First-principles data

With r2SCAN, we obtain for Fe₃Mn₂O₂ in I4/mmm, #139 an E_form of -0.91 eV per atom.
With HSE06, we obtain for K₂TiO₄ in C2/c, #15 an E_form of -2.12 eV per atom.
Calculations on AgSr₄O₆ in C2/c, #15 with r2SCAN yield an E_form of -2.21 eV per atom.
With r2SCAN, we obtain for AgPSe in Pnma an E_form of -0.08 eV per atom.